monoclinic Sn2SiSe3S [Cc] by DFT-r2SCAN => V/N 29.3 A^3/atom
monoclinic Ca2V3O8 [C2/m], (001)-plane biaxial strain: -1.5% by SevenNet-l3i5 (machine-learned potential) => elastic strain energy 2.703 meV per atom, mean in-plane stress σ_∥ (positive = tensile) -2.313 GPa
Cr2B [I4/mcm] by r²SCAN-L => density of states within about 0.2 eV of the Fermi energy 0.832 states/eV per atom
trigonal CoIr [P3m1] by DFT-PBEsol => net spin moment 0.79 μB/atom
AuCu3-type NpGa3 by DFT-PBEsol => unit-cell edge length a 4.185 Å, density ρ 10.11 g/cm³, average nearest-neighbor distance 2.959 Å
hexagonal CuCo7 [P-6m2] by SevenNet-l3i5 (machine-learned potential) => ΔE_f 0.05 eV atom⁻¹
rhombohedral In2Ga5P6Sb [R3m], (0001)-plane biaxial strain: +1.5% by DFT-HSE06 => calculated band-gap energy 0.70 eV
orthorhombic Cr2Te2BrI [Pmm2], AFM, alternating (110) planes by HSE03 => net spin moment 0.00 μB/atom
Al2Si4S11 [P-1] by r²SCAN+D3(BJ) => V/N 23.7 A^3/atom
monoclinic SiBr4 [C2/c] by mBEEF => onset energy of strong light absorption (abs. coeff. 10/μm) 5.668 eV, reflectance (589 nm) 7.191 %, n at 589 nm 1.733, imaginary part of the refractive index at 589 nm 0.000, n at 193 nm 2.193, imaginary part of the refractive index at 193 nm 0.198
tetragonal V3Cr2 [I4/mmm] by DFT-r2SCAN => unit-cell edge length a 2.911 Å, c lattice constant 14.60 Å, density ρ 6.896 g/cm³, average nearest-neighbor distance 2.491 Å
rhombohedral As4Te2S [R-3m] by rVV10 (remark: without LO-TO splitting) => top zone-centre optical mode 243 cm^-1
trigonal Ba6NiZn [P-31c] by BEEF-vdW => ΔE_f -0.06 eV atom⁻¹
monoclinic Y2CuAgSe4 [Pm], (001)-plane biaxial strain: -1.2% by DFT-PBEsol => V/N 23.4 A^3/atom
orthorhombic Cr2Ru3Rh3Zn4 [Pmmm] by DFT-PBEsol => unit-cell edge length a 2.938 Å, b-axis lattice constant 5.892 Å, c lattice constant 9.023 Å, density ρ 10.39 g/cm³, average nearest-neighbor distance 2.533 Å
orthorhombic Ru4SiGe [Pmc2_1] by DFT-PBEsol => bulk modulus K 273 GPa
tetragonal Na2TlNbO4 [I-42m], (110)-plane biaxial strain: -1% by DFT-PBEsol => calculated band-gap energy 3.37 eV
orthorhombic Fe5Zn [Cmmm] by DFT-PBEsol => density of states within about 0.2 eV of the Fermi energy 0.809 states/eV per atom, spin polarization near E_F -4.19 %, maximum local spin moment 2.320 μ_B
monoclinic Ca3RhCu [P2_1/m] by DFT-r2SCAN => V/N 24.7 A^3/atom
SrCuNi2F8 [Cmmm] by MACE-MPA-0 (machine-learned potential) => modulus of rigidity (Hill average) 26.78 GPa, VRH Young's modulus 70.49 GPa, Poisson's ratio (Voigt–Reuss–Hill average) 0.316, isotropic aggregate V_P 4.874 km s⁻¹, isotropic aggregate V_S 2.528 km s⁻¹, Debye temperature (elastic) 350.5 K
SrIn2O4 [Ama2], +1.5% biaxial strain in the (001) plane by DFT-r2SCAN => unit-cell edge length a 9.082 Å, b-axis lattice constant 9.527 Å, c lattice constant 5.829 Å, density ρ 5.021 g/cm³, average nearest-neighbor distance 2.103 Å, shortest In nearest-neighbour distance 2.034 Å
TiNb2AlC2 [P63/mmc] by DFT-PBEsol => density of states within about 0.4 eV of the Fermi energy 0.302 states/eV per atom
Mg2Cd3ZnS6 [P2/m] by DFT-PBEsol => ΔE_f -0.82 eV atom⁻¹
tetragonal Al2GeS [I-42d] by DFT-PBEsol => electron band mass 0.31 m0